DFT results

We ran HSE06 on r2SCAN geometries on an H atom (of a hydroxyl; nearest O at 0.996 and 1.71 Å; its O has Zn at 2.03 Å (which has 4 O), Zn at 2.08 Å (4 O), In at 2.28 Å (6 O)) at interstitial H (charge +1; as a hydroxyl; nearest metals Zn at 2.3 Å, Zn at 2.6 Å, In at 2.6 Å, In at 2.6 Å and Ga at 2.8 Å) in non-crystalline In–Ga–Zn oxide with [In]:[Ga]:[Zn] = 5:1:3 (remark: such values missed their lab check, which had only other elements; a learned potential made the glass) and found that its quadrupolar coupling C_Q(²H) is 0.204 MHz and its asymmetry parameter of the nuclear quadrupole interaction is 0.05.